Simulation summary

Task: estimate the DD-PBE0 on HSE06 geometries result for the barium–copper complex (Ba_Hf–Cuᵢ) in monoclinic HfO₂ (charge +1, spin 1, about C1 symmetry, nucleus: Cu with 4 O at 1.90 to 1.93 Å and 2 Hf at 2.55 to 2.56 Å, part of the defect and with the most spin).
Answer: local spin population from Voronoi analysis 0.620 electrons

Q: What does DD-PBE0 on HSE06 geometries give for a zinc-for-silicon substitution in 3C-SiC (3C polytype, charge -1, spin 1/2, about C3v symmetry, nucleus: Si with 4 C at 1.84 to 1.90 Å, 4.93 Å from the atom with the most spin, mean of 3 alike)?
A: The local spin population from Voronoi analysis is 0.008 electrons.